DFT results

| Crystal | Symmetry | System | Method | Heat-carrier mean free path (median) [nm] | Thermal-conductivity-weighted median phonon group velocity [km/s] | Median lifetime of heat-carrying phonons [ps] |
|---|---|---|---|---|---|---|
| monoclinic Ba2Co2ClF7 | P21/m | at 300 K | r²SCAN+U | 7.1 | 2.2 | 3.3 |
| orthorhombic MgMn2V2O8 | Amm2 | at 600 K | r²SCAN+U | 5.2 | 2.9 | 1.8 |
| hexagonal MoAl5 | P6322 | at 300 K | DFT-r2SCAN | 32 | 4.2 | 7.2 |
| rhombohedral CoBO3 | R-3c | at 300 K | r²SCAN+U | 130 | 5.4 | 20 |